Computed values

crystal & space group & theory & computed band gap [eV] \\
\hline
ZnMg$_{2}$S$_{3}$ & Cc & TASK & 5.07 \\